Simulation summary

Task: estimate the r²SCAN+rVV10 result for a free-standing (110) film of 8 cation layers cut from polar orthorhombic (Pca21) HfO2 (polar axis c, with 3 × (O replaced by 2 F) on each face per 36 Å² cell) (remark: not checked against measurements; it may have no barrier to the lower form; only metastable).
Answer: cation layer 1 effective coordination number (layers numbered from the surface, mean of top and bottom) 5.8, cation layer 2 effective coordination number (layers numbered from the surface, mean of top and bottom) 7.0, cation layer 3 effective coordination number (layers numbered from the surface, mean of top and bottom) 6.9 and cation layer 4 effective coordination number (layers numbered from the surface, mean of top and bottom) 6.7

Q: What does r²SCAN+rVV10 give for V adatom on a free-standing 1T-HfS2 monolayer containing a single top-layer S vacancy (at its adsorption site for approach from above) (remark: the spin state depends on the k-mesh)?
A: The local magnetic moment on the V atom from Hirshfeld partitioning is 2.66 μB and the total magnetisation is 1 μB.

Task: estimate the r²SCAN+rVV10 result for the etch step (*CH2)SiF2(CH3) + HF(g) → *CH3 + SiF3(CH3)(g) (HF breaking the last Si-C back bond) on α-cristobalite SiO2(101) at a single-silanol coverage of 4.9 groups/nm² (1.63 nm² supercell) (remark: charges from the smooth valence density).
Answer: atoms-in-molecules charge on the reacting carbon atom in the transition structure -1.38 e, atoms-in-molecules charge on the reacting silicon atom in the transition structure 3.08 e, atoms-in-molecules charge on the reacting fluorine atom in the transition structure -0.79 e and atoms-in-molecules charge on the reacting hydrogen atom in the transition structure 0.49 e

Q: What does LAK on r²SCAN geometries give for a Zn atom (bonded to 4 O; 3.31 Å from the defect) at interstitial H (charge -1; as H on metal; nearest metals Ga at 1.6 Å, In at 2.1 Å, Zn at 2.6 Å, Zn at 3.2 Å and Zn at 3.3 Å) in amorphous InGaZnO4 cooled from the melt at 3 K/ps (remark: such values missed their lab check; a learned potential made the glass; usually not the lowest form at this charge; includes a lasting rearrangement of the glass)?
A: The ⁶⁷Zn C_Q is -13.4 MHz.